Computed values

| compound | case | theory | remark | reaction energy relative to isolated adsorbed species, without coadsorbate interactions [eV] |
|---|---|---|---|---|
| reaction Ru(cymene)(tmm)* → Ru(cyclo[C(CH(CH3)2)CHCHC(CH2)CHCH])(tmm)* + H* on Ru(0001) | cymene: p-cymene, tmm: trimethylenemethane | optB88-vdW//rev-vdW-DF2 | this method puts whole depositions too far uphill | -2.93 |